With r²SCAN on r²SCAN+rVV10 geometries, we obtain for an O atom (bonded to O and 2 Hf of the surface) of adsorbed atomic O on pristine monoclinic HfO2(-111) (adsorbed at a surface density of 0.76 × 10¹⁴ per cm²) (remark: less sure, as electrons probably drifted into a level that the hole pulls down) a final-state Bader charge of O, including the core-hole charge of -0.36 e and a gain in QTAIM electron population of the adsorbate due to the core hole (exaggerates the charge transfer) of 0.73.